DFT results

## Ta2RuRh [Fm-3m]
DFT-LDA results
ΔH$_{f}$: -0.2 eV atom⁻¹

## Ir4Ru [I4/m]
MACE-MPA-0 (machine-learned potential) results
highest Γ-point phonon frequency of the simulation cell: 191.8 cm^-1

## AlZnSr$_{2}$ [R3m]
HSE06 hybrid DFT results
remark: doubtful: it includes the strain energy of another functional's geometry
ΔH$_{f}$: -0.2 eV atom⁻¹

## two-layer pseudowollastonite (calcium metasilicate)
GW (G0W0@r²SCAN) results
calculated lowest direct band-gap energy E$_{dir}$: 7.470 eV